Computed values

Within RPBE, cubic AlNi₃ (Pm-3m) (L12-ordered, fully relaxed [100] tensile test) (remark: not checked against measurements; in PBEsol an instability sets in before the peak) is found to have a nominal tensile strain at the stress maximum of 35 %.
Within r²SCAN+rVV10, hexagonal MoS₂ (P6₃/mmc) (2H, uniaxial tensile stress along [10-10]) (remark: not checked against measurements) is found to have a nominal tensile strain at the stress maximum of 25 %.
Within GGA-PBEsol, ZrO2 (P21/c) (baddeleyite structure, axes a < b < c, β = 99°, in tension along [100], other stresses relaxed) (remark: not checked against measurements; the functionals may not fail in the same way; the crystal gives way abruptly) is found to have a nominal tensile strain at the stress maximum of 12.5 %.
tetragonal MgF₂ (P4₂/mnm) (rutile-type, tension parallel to [100] (other stress components fully relaxed)) was studied in RPBE (remark: not checked against measurements), where its nominal tensile strain at the stress maximum equals 22.5 %.